When the etch step (*Si)GeI3 + H2O(g) → *SiH + GeI3(OH)(g) (H2O breaking the last Ge-Si back bond) on H-covered Si(111) with one adatom bound to each topmost Si (1.15 nm² supercell) is calculated with r2SCAN+rVV10 (remark: not checked against measurements), the adsorption energy of the pre-reaction complex (negative if exothermic) is -0.27 eV, the energy of the separated products relative to the separated reactants is 0.46 eV, the reaction energy ΔE$_r$ (free reactants to adsorbed products, desorption excluded) is 0.09 eV and the desorption energy of the gas-phase product is 0.37 eV.
We ran HSE06-D3(BJ)//r2SCAN+rVV10 on the reaction NH3(g) → NH2* + H* (dissociative adsorption; NH2 goes to the In adatom and H to the N rest atom) at an adatom and the nearest rest atom (bare In and bare N) on clean InN(000$\bar{1}$)-(2×2) with In adatoms (surface cell area 1.30 nm²) (remark: not checked against measurements) and found that its precursor-state adsorption energy before reaction (negative = bound) is -1.20 eV and its energy change on going from the separated reactants to the product is -2.66 eV.
When the reaction O-SbCl2* + H → O-SbCl* + HCl (ligand's removal by a hydrogen atom; following O-H* + SbCl3 → O-SbCl2* + HCl; the grafted Sb is bonded to one O of the surface) on α-cristobalite SiO$_2$(101) with 4.9 Q3 silanols (single Si-OH) per nm² (surface cell area 1.63 nm²) is calculated with ωB97M-V//r2SCAN+rVV10 (remark: not checked against measurements), the precursor-state adsorption energy before reaction (negative = bound) is 0.04 eV, the overall reaction energy, from separated reactants to separated products is -0.75 eV, the reaction energy at the most stable site found, from separated reactants to separated products is -0.90 eV, the E(adsorbed products) − E(separated reactants), before desorption is -1.12 eV and the product desorption energy is 0.36 eV.
We ran r2SCAN+rVV10 on the etch step (*N)2(*NH)SiF + H2O(g) → (*N)2SiF(OH)···*NH2 (H2O adding across the Si-N back bond (to *NH)) on amorphous Si3N4 with 4.3 F and 4.3 NH per nm² (at the Si that starts bonded to F at 1.59, N at 1.69, N at 1.80 and N at 1.84 Å, 1.16 nm² cell) (remark: not checked against measurements; one patch of a glass that a learned potential made; one site of one small amorphous model; the surface is metastable, as it has a lower form) and found that its adsorption energy of the pre-reaction complex (negative if exothermic) is -0.64 eV.